Calculated properties

HSE06 ΔSCF on r2SCAN+rVV10 geometries gives an F atom (in F2N; bonded to N; one of 2 alike) of reacted NF3 (split into F2N (on Ge) and F (on Ge)) on bare Ge(100), with buckled dimers (p(2×2)) (coverage 0.78 per nm²) (remark: not checked against measurements; other products may be lower; less sure, as electrons probably drifted into a level that the hole pulls down) a core-level F 1s binding-energy shift (relative to F bonded to N in gaseous NF3) of -4.57 eV.